titanium sesquioxide (Ti2O3) in R-3c, (0001) slab, 6.9 Å film | PBE | DOS within ~0.2 eV of EF: 1.187 states/eV per atom
C2 Hf3 N1 in I4/mmm | AM05 | DOS within ~0.2 eV of EF: 0.196 states/eV per atom
Nb2O5 in Pbam, neutral F interstitial, 28-atom cell | optB88-vdW | total spin moment per cell: 1 Bohr magnetons | maximum local spin moment: 0.829 Bohr magnetons
(100) Cd3 S2 Se1 surface in Imm2, 6.3 Å film | r²SCAN+D3(BJ) | E_vac − E_VBM: 6.02 eV
As1 Ni2 Sb1 in P-6m2, neutral V_Ni, 32-atom cell | PBE | average outward breathing displacement of the defect's nearest neighbours: -0.039 Å | maximum change in position of a host atom: 0.196 Å
MnVO4 in Cmmm, (100) surface, 9.5 Å film | PBE | magnetic moment: 0.67 μB per atom
As2 Bi2 Se3 Te3, atomically thin sheet | HSEsol (remark: doubtful) | E_vac − E_VBM: 6.20 eV
thortveitite (scandium disilicate) | SevenNet-l3i5 (machine-learned potential) | ΔHf: -3.16 eV/atom